Computed values

When Mn₂CuTlCl₈ (#147) is calculated with r²SCAN+U+rVV10, the electric field gradient V_zz at Mn is -1.28 ×10²¹ V/m², the Mn quadrupolar asymmetry parameter η_Q is 0.00, the magnitude of e²qQ/h at the Mn site is 10.2 MHz and the highest zero-field quadrupole resonance frequency of the Mn nuclei is 3.06 MHz.
When Sn₂RhY (#63) is calculated with r²SCAN, the electric field gradient V_zz at Y is -4.06 ×10²¹ V/m², the Y quadrupolar asymmetry parameter η_Q is 0.72, the electric field gradient V_zz at Rh is 4.25 ×10²¹ V/m², the Rh quadrupolar asymmetry parameter η_Q is 0.61, the electric field gradient V_zz at Sn is 14.5 ×10²¹ V/m² and the Sn quadrupolar asymmetry parameter η_Q is 0.57.